Calculated properties

Within DFT (r2SCAN), VCrMnRu (F-43m) is found to have a C11 of 280 GPa, a C12 of 106 GPa and a C44 of 104 GPa. CdSnAs2 (P-4m2) was studied in r2SCAN+rVV10, where its C11 equals 97.8 GPa, its C12 equals 27.0 GPa, its C13 equals 47.1 GPa, its C33 equals 83.0 GPa, its C44 equals 32.9 GPa and its C66 equals 15.0 GPa. Within DFT (r2SCAN), CaLa2SnO6 (R-3) is found to have a C15 of -17.0 GPa. Within r2SCAN+rVV10, C10H12N2O6SZn (C2/c) is found to have a C11 of 36.7 GPa, a C12 of 6.4 GPa, a C13 of 11.5 GPa, a C22 of 63.8 GPa, a C23 of 17.4 GPa and a C33 of 46.7 GPa. Within DFT (r2SCAN), Ba2UO2(PO4)2 (C2/m) (remark: elastically unstable) is found to have a C46 of 13.3 GPa. Within r2SCAN+rVV10, C10H4Cl2N2S (P-1) is found to have a C45 of -1.0 GPa, a C46 of -1.4 GPa and a C56 of 0.2 GPa. Within DFT (r2SCAN), Ba6PdAu (R-3) is found to have a C15 of -0.6 GPa. Within r2SCAN+rVV10, FeVSe4 (Cm) is found to have a C44 of 40.2 GPa, a C55 of 14.0 GPa, a C66 of 26.7 GPa, a C15 of -3.1 GPa, a C25 of -3.0 GPa and a C35 of -24.9 GPa. Pb2In(PO4)(P2O7) (P21/c) was studied in DFT (r2SCAN), where its C46 equals 2.9 GPa. Within DFT (r2SCAN), Pt2FeGa (I4/mmm) is found to have a C11 of 279 GPa, a C12 of 205 GPa, a C13 of 155 GPa, a C33 of 303 GPa, a C44 of 70.6 GPa and a C66 of 119 GPa. Within r2SCAN+rVV10, C18H12F4MnN2O6 (P-1) is found to have a C44 of 33.5 GPa, a C55 of 8.7 GPa, a C66 of 10.4 GPa, a C14 of 2.5 GPa, a C15 of 0.0 GPa and a C16 of 3.8 GPa. NiCuZn4 (C2/m) was studied in DFT (r2SCAN), where its C11 equals 176 GPa, its C12 equals 117 GPa, its C13 equals 83.8 GPa, its C22 equals 143 GPa, its C23 equals 133 GPa and its C33 equals 175 GPa. GdPtF7 (P21/c) was studied in DFT (r2SCAN), where its C11 equals 98.7 GPa, its C12 equals 29.2 GPa, its C13 equals 47.2 GPa, its C22 equals 62.8 GPa, its C23 equals 43.5 GPa and its C33 equals 96.6 GPa. Mo2MnB2 (P4/mbm) was studied in DFT (r2SCAN), where its C11 equals 478 GPa, its C12 equals 160 GPa, its C13 equals 177 GPa, its C33 equals 504 GPa, its C44 equals 232 GPa and its C66 equals 191 GPa. ZrSnS3 (P21/m) was studied in r2SCAN+rVV10, where its C46 equals 2.3 GPa. Within DFT (r2SCAN), La5Bi2O12 (C2/m) is found to have a C44 of 37.0 GPa, a C55 of 47.9 GPa, a C66 of 40.1 GPa, a C15 of 3.9 GPa, a C25 of -2.1 GPa and a C35 of 0.9 GPa. Within DFT (r2SCAN), Ag3SF (C2/m) is found to have a C11 of 92.3 GPa, a C12 of 43.9 GPa, a C13 of 51.2 GPa, a C22 of 63.8 GPa, a C23 of 22.1 GPa and a C33 of 66.9 GPa. Li3Al(BO3)2 (P-1) was studied in DFT (r2SCAN), where its C11 equals 202 GPa, its C12 equals 52.0 GPa, its C13 equals 61.3 GPa, its C22 equals 87.3 GPa, its C23 equals 63.4 GPa and its C33 equals 153 GPa. Within DFT (r2SCAN), Sr3IrGa (Pmmn) is found to have a C11 of 58.0 GPa, a C12 of 29.3 GPa, a C13 of 22.9 GPa, a C22 of 31.7 GPa, a C23 of 3.8 GPa and a C33 of 57.6 GPa. Ta5NbC6 (C2/m) was studied in DFT (r2SCAN), where its C44 equals 268 GPa, its C55 equals 261 GPa, its C66 equals 228 GPa, its C15 equals -51.9 GPa, its C25 equals 52.4 GPa and its C35 equals 0.9 GPa. Within DFT (r2SCAN), MgCuAgGa (F-43m) is found to have a C11 of 107 GPa, a C12 of 86.4 GPa and a C44 of 51.6 GPa. MoGaAl (P1) was studied in DFT (r2SCAN), where its C11 equals 277 GPa, its C12 equals 86.0 GPa, its C13 equals 95.4 GPa, its C22 equals 273 GPa, its C23 equals 83.4 GPa and its C33 equals 340 GPa. Within DFT (r2SCAN), Ca2PtO4 (Cmmm) is found to have a C44 of 33.4 GPa, a C55 of 61.4 GPa and a C66 of 36.5 GPa. Within DFT (r2SCAN), La3Co2Ge7 (Cmmm) is found to have a C11 of 159 GPa, a C12 of 51.3 GPa, a C13 of 54.8 GPa, a C22 of 175 GPa, a C23 of 50.9 GPa and a C33 of 160 GPa. RbBaPO4 (Pnma) was studied in DFT (r2SCAN), where its C11 equals 96.4 GPa, its C12 equals 40.5 GPa, its C13 equals 36.8 GPa, its C22 equals 108 GPa, its C23 equals 40.4 GPa and its C33 equals 95.8 GPa. Within DFT (r2SCAN), CaAg5In (I-4m2) is found to have a C11 of 104 GPa, a C12 of 68.4 GPa, a C13 of 54.2 GPa, a C33 of 136 GPa, a C44 of 13.1 GPa and a C66 of 30.7 GPa. Within r2SCAN+rVV10, CsPrZnTe3 (Cmcm) is found to have a C11 of 49.5 GPa, a C12 of 13.3 GPa, a C13 of 8.3 GPa, a C22 of 24.7 GPa, a C23 of 10.0 GPa and a C33 of 62.9 GPa. Within DFT (r2SCAN), HoAu4 (I4/m) is found to have a C16 of -6.6 GPa. Cs3Zr7BCl20 (R-3c) was studied in r2SCAN+rVV10, where its C11 equals 39.9 GPa, its C12 equals 12.4 GPa, its C13 equals 14.2 GPa, its C33 equals 49.4 GPa, its C44 equals 18.5 GPa and its C14 equals -2.7 GPa. Na2Sb2(C2O4)F6 (C2/c) was studied in DFT (r2SCAN), where its C46 equals -6.6 GPa. Within DFT (r2SCAN), Sc5Se4S (I4/m) is found to have a C16 of 15.1 GPa. Ag2Hg7P8Br6 (C2/m) was studied in DFT (r2SCAN), where its C44 equals 25.8 GPa, its C55 equals 23.4 GPa, its C66 equals 8.1 GPa, its C15 equals 7.4 GPa, its C25 equals 1.0 GPa and its C35 equals 6.4 GPa.